## B₃NP₂ (Imm2), biaxially strained by +1% in the (100) plane
DFT (LDA) results
hole mass (harmonic mean over directions): 0.296 m_e

## Mg3Ti2O7 (Cmc21), +1.2% biaxial strain in the (001) plane
DFT-PBE results
hole mass (harmonic mean over directions): 1.047 m_e

## Li4ZrCO6 (C2)
DFT-PBEsol results
remark: doubtful
hole mass (harmonic mean over directions): 2.154 m_e

## LuRbSeTe (Pmm2), in the unit cell of CsLuSeTe
DFT-PBE results
remark: doubtful
hole mass (harmonic mean over directions): 0.909 m_e